Simulation summary

PBE0-D3(BJ)//ωB97X-D3(BJ) gives the gas-phase DEA pathway of SnCl3(OAc) with SnCl3⁻ as the ionic fragment and OAc as the neutral fragment (remark: not checked against measurements) a thermochemical threshold energy at 0 K of -0.62 eV.

B2GP-PLYP-D3(BJ)//ωB97X-D3(BJ) gives the gas-phase ion-pair dissociation e⁻ + MoCl4I → MoCl3I⁺ + Cl⁻ + e⁻ (remark: not checked against measurements) a thermochemical threshold energy at 0 K of 6.81 eV.

LAK with a full core hole on r2SCAN geometries gives an O atom (neighbours Ga at 1.82 Å (which has 4 O), Zn at 1.99 Å (4 O), In at 2.09 Å (5 O)) in a-InGaZnO4 (low density, 5.53 g/cc) (sample 3, generated by quenching, no defect introduced, smeared by 1 eV, energy axis anchored to the peak position measured for ZnO) (remark: not checked against measurements; a learned potential made the glass) a peak cross-section of the O K-edge absorption (1st of 2 peaks) of 1.12 Mb and a peak cross-section of the O K-edge absorption (2nd of 2 peaks) of 0.42 Mb.

LAK gives LiRuSn4 (I4/mcm) (r2SCAN structure) a mean Fermi velocity of 5.71 ×10⁵ m/s.

r2SCAN+rVV10 gives a surface Hf atom (bonded to 6 O and H; 1.6 Å below the adsorbate-free surface's top heavy atom) beside the adsorbed product of the step O-Hf(NMe2)3* → O-HfH(NMe2)2* + MeN=CH2 (earlier: Hf(NMe2)4 binds at O-H and loses NMe2 as HNMe2) on hydroxylated m-HfO2(-111) slab with 2.3 singly coordinated and 2.3 bridge-bonded OH groups per nm² of surface (surface concentration Γ = 0.76 nm⁻²) (remark: the product may have lower forms) a shortest bond length Hf-O of 2.02 Å, a longest bond length Hf-O of 2.20 Å and a bond length Hf-H of 2.05 Å.

r2SCAN ΔSCF on r2SCAN+rVV10 geometries predicts that an N atom (bonded to 2 C and Sn; one of 2 alike) of intact adsorbed Sn(NMe2)4 on clean Ru(0001) surface (surface concentration Γ = 0.99 nm⁻²) (remark: not checked against measurements; partly dissociated, with a bond stretched by over 18%; at best metastable, as a reacted form is lower) has a core-level N 1s binding-energy shift (relative to N bonded to 2 C and Sn in gaseous Sn(NMe2)4, after adding the adsorbate-free surface's work function) of -1.07 eV, an initial-state part of the N 1s shift (relative to N bonded to 2 C and Sn in gaseous Sn(NMe2)4, after adding the adsorbate-free surface's work function) of 0.93 eV and a final-state (screening) part of the N 1s shift (relative to N bonded to 2 C and Sn in gaseous Sn(NMe2)4, after adding the adsorbate-free surface's work function) of -2.00 eV.

rev-vdW-DF2//r2SCAN+rVV10 gives an inhibitor layer of acetic acid (bound by AcOH + OH* → C2H3O2* + H2O) on amorphous Ta2O5 surface with an OH density of 4.7 nm⁻² (cell footprint 1.27 nm²) (remark: r2SCAN+rVV10 missed its lab check on layers' densities and losses; one patch of a glass that a learned potential made; the slab has a lower form) a saturation coverage (until sites run out or further molecules gain over 0.9 eV less than the first) of 3.9 molecules per nm².

ωB97M-V//ωB97X-D3(BJ) predicts that the gas-phase reaction e + NiCl2(C2H4) → C2H4⁺ + NiCl2 + 2e (remark: not checked against measurements) has a thermochemical threshold energy at 0 K of 10.83 eV.